Compound; Space group; System; Theory; Result
Hf2GaSi3; R-3m; on the lattice of Hf2GaAl3; HSE06; density of states within about 0.2 eV of the Fermi energy 0.511 states/eV per atom
CdMgSeS; #7; -; r2SCAN; E_f -1.10 eV per atom
PbHgSe2; #115; +2% equibiaxial strain in (110); LDA; cell volume per atom 32.4 Å3/atom
In5P4As; #82; -; PBEsol; calculated energy band gap 0.37 eV
Rb3YCl6; R-3; on the lattice of Rb3LaCl6; HISS; calculated energy band gap 6.99 eV
Pt2SrBaGe6; #38; -; PET-OMat-S (machine-learned potential); cell volume per atom 21.7 Å3/atom
CuAgLa2; #123; -; PET-OMat-S (machine-learned potential); "single-crystal elastic constant C44 19.20 GPa; ν (Hill average) 0.335; vL (polycrystal) 3.248 km/s; isotropic aggregate VS 1.618 km/s; θD from elastic constants 181.9 K"
3R-indium monoselenide; -; -; r2SCAN+D4; cell volume per atom 29.8 Å3/atom